| Compound | Space group | Case | Theory | Result | observed |
|---|---|---|---|---|---|
| GaAlAs₂ | Cm | - | PBEsol | lattice constant a 26.36 Å; lattice constant b 4.027 Å; c 6.959 Å | - |
| Ta2NbP3 | C2 | Ti substituting for Ta (site 1 of 2), 1 in 10 | r2SCAN | lattice constant a 3.324 Å; lattice constant b 17.26 Å; c 3.317 Å; mean dopant–neighbour distance over the 6 closest atoms 2.521 Å; change in cell volume per atom -0.051 % | - |
| B3 hafnium nitride | - | substitutional Ta impurity at the Hf site (Ta_Hf), 1 in every 16 substituted | PBE | lattice constant a 4.897 Å; mean dopant–neighbour distance over the 4 closest atoms 2.075 Å; change in cell volume per atom -0.635 % | - |
| In₃GaSe₃S | Pm | - | r²SCAN+D3(BJ) | lattice constant a 6.780 Å; lattice constant b 3.913 Å; c 8.562 Å; theoretical density 5.176 g/cm³; average nearest-neighbor distance ⟨d_NN⟩ 2.521 Å; cell angle beta (conventional cell) 105.2 deg | - |
| zinc-blende indium nitride | - | - | PBEsol | lattice constant a 4.989 Å; theoretical density 6.891 g/cm³; average nearest-neighbor distance ⟨d_NN⟩ 2.160 Å; average distance from N to its 4 nearest neighbors 2.160 Å | a = 4.97 Å (zincblende), density = 6.97 g/cm³ (cubic, X-ray) |
| Ge7C | P3m1 | Bi substituting for Ge (site 2 of 7), 3.57% Bi | PBEsol | lattice constant a 3.873 Å; c 12.75 Å; mean dopant–neighbour distance over the 4 closest atoms 2.650 Å; change in cell volume per atom 2.848 % | - |
| MgCdTi₂O₆ | R3 | substitutional Zr impurity at the Ti site (Zr_Ti) (site 1 of 2), 1 in every 8 substituted | PBEsol | lattice constant a 5.196 Å; c 14.27 Å; mean dopant–neighbour distance over the 6 closest atoms 2.090 Å; change in cell volume per atom 1.777 % | - |
| chalcopyrite zinc germanium phosphide | I4̄2d | substitutional Au impurity at the Zn site (Au_Zn), Au doping level: 25% | r2SCAN | lattice constant a 5.439 Å; c 10.85 Å; mean dopant–neighbour distance over the 4 closest atoms 2.396 Å; change in cell volume per atom 0.907 % | - |
| fluorite-type cobalt disilicide | - | substitutional Bi impurity at the Si site (Bi_Si), 1 in every 16 substituted | PBE | lattice constant a 5.450 Å; mean dopant–neighbour distance over the 4 closest atoms 2.483 Å; change in cell volume per atom 5.123 % | - |
| TiTa₂NbC₄ | R3m | substitutional Zr impurity at the Ti site (Zr_Ti), 1 in every 4 substituted | PBE | lattice constant a 3.160 Å; c 30.97 Å; mean dopant–neighbour distance over the 6 closest atoms 2.273 Å; change in cell volume per atom 1.582 % | - |
| MnZrO₃ | R3c | - | PBE | lattice constant a 5.402 Å; c 14.58 Å | - |
| LaYRh₆B₂ | P4/mmm | - | PBE | lattice constant a 4.239 Å; c 8.487 Å | - |
| CoNiB₂ | Amm2 | - | PBEsol | lattice constant a 2.974 Å; lattice constant b 2.873 Å; c 7.213 Å; theoretical density 7.501 g/cm³; average nearest-neighbor distance ⟨d_NN⟩ 1.932 Å; minimum distance between any two atoms 1.806 Å | - |
| CsAg4Se3 | P4/mmm | Br substituting for Se (4-fold site), 1 in 12 | LDA | lattice constant a 4.290 Å; c 10.24 Å; mean dopant–neighbour distance over the 4 closest atoms 2.946 Å; change in cell volume per atom 1.455 % | - |
| ZnS (zinc sulfide) | Imm2 | ε_biaxial = +0.75%, strain plane (110) | PBEsol | lattice constant a 3.768 Å; lattice constant b 3.818 Å; c 5.399 Å | - |
| ScCu₂AlO₄ | P2/m | - | PBE | lattice constant a 5.349 Å; lattice constant b 3.065 Å; c 5.975 Å | - |
| Al3PAsSb | P3m1 | Si substituting for P, 1 in 4 | LDA | lattice constant a 4.037 Å; c 10.10 Å; mean dopant–neighbour distance over the 4 closest atoms 2.411 Å; change in cell volume per atom 0.499 % | - |
| L21 TiFe₂Sn | - | substitutional Nb impurity at the Ti site (Nb_Ti), Nb doping level: 25% | PBEsol | lattice constant a 5.986 Å; mean dopant–neighbour distance over the 8 closest atoms 2.596 Å; change in cell volume per atom 1.404 % | - |
| GaAl₅As₆ | Pmm2 | - | PBE | lattice constant a 4.059 Å; lattice constant b 12.18 Å; c 5.726 Å | - |
| beta-GaS | P63/mmc | under +0.8% of biaxial strain in the (0001) plane | PBE+D3(BJ) | lattice constant a 3.617 Å; c 15.45 Å | unstrained GaS (GaS type, P63/mmc): a = 3.587 Å |
| Hf2ZrCN2 | Imm2 | - | PBE | lattice constant a 3.250 Å; lattice constant b 4.586 Å; c 9.769 Å; theoretical density 11.14 g/cm³; average nearest-neighbor distance ⟨d_NN⟩ 2.273 Å; minimum distance between any two atoms 2.259 Å | - |
| GeFe₂O₄ | I4₁/amd | substitutional Al impurity at the Ge site (Al_Ge), 1 in every 4 substituted | PBEsol | lattice constant a 5.883 Å; c 8.321 Å; mean dopant–neighbour distance over the 4 closest atoms 1.784 Å; change in cell volume per atom -0.798 % | - |
| Cu₄CdZnSn₂S₈ | P4̄2m | - | PBEsol | lattice constant a 5.457 Å; c 10.82 Å | - |
| Ru₂Pt | R32 | substitutional Ni impurity at the Pt site (Ni_Pt), Ni doping level: 25% | PBEsol | lattice constant a 4.669 Å; c 12.89 Å; mean dopant–neighbour distance over the 12 closest atoms 2.650 Å; change in cell volume per atom -2.496 % | - |
| GeSi₅N₈ | R3̄m | substitutional Sb impurity at the Si site (Sb_Si) (6-fold site), 1 in every 10 substituted | PBE | lattice constant a 5.676 Å; c 13.88 Å; mean dopant–neighbour distance over the 6 closest atoms 2.076 Å; change in cell volume per atom 5.420 % | - |
| Pt₃Bi₂S₂ | I2₁3 | substitutional B impurity at the S site (B_S), 1 in every 8 substituted | PBE | lattice constant a 8.561 Å; mean dopant–neighbour distance over the 3 closest atoms 2.030 Å; change in cell volume per atom -0.096 % | - |
| Al₂CS | P3m1 | substitutional Sn impurity at the Al site (Sn_Al) (4-fold site), 1 in every 18 substituted | PBEsol | lattice constant a 3.445 Å; c 6.087 Å; d_avg (doped site to nearest atom) 2.135 Å; change in cell volume per atom 1.505 % | - |
| Hg₅SSe₂Te₂ | Cm | substitutional Al impurity at the Hg site (Al_Hg) (next to 3 Se and 1 Te), 1 in every 15 substituted | PBEsol | lattice constant a 7.629 Å; lattice constant b 4.401 Å; c 18.07 Å; mean dopant–neighbour distance over the 4 closest atoms 2.511 Å; change in cell volume per atom -0.817 % | - |
| Th5Bi3 | P63/mcm | Sr substituting for Th (8-fold site), 1 in 20 | r2SCAN | lattice constant a 9.555 Å; c 6.550 Å; mean dopant–neighbour distance over the 8 closest atoms 3.352 Å; change in cell volume per atom 0.014 % | - |
| Zr₃Ti₄NbN₈ | Pm | substitutional S impurity at the N site (S_N) (site 3 of 8), S doping level: 6.25% | PBE | lattice constant a 5.455 Å; lattice constant b 3.154 Å; c 10.49 Å; mean dopant–neighbour distance over the 6 closest atoms 2.455 Å; change in cell volume per atom 3.465 % | - |
| CeNi2Ge2 | I4/mmm | Ga substituting for Ge, 25% Ga | PBEsol | lattice constant a 4.096 Å; c 9.641 Å; mean dopant–neighbour distance over the 5 closest atoms 2.405 Å; change in cell volume per atom 0.597 % | - |
| MgIn₃ | I4/mmm | - | PBE | lattice constant a 4.606 Å; c 9.599 Å; theoretical density 6.013 g/cm³; average nearest-neighbor distance ⟨d_NN⟩ 3.257 Å; minimum distance between any two atoms 3.257 Å | - |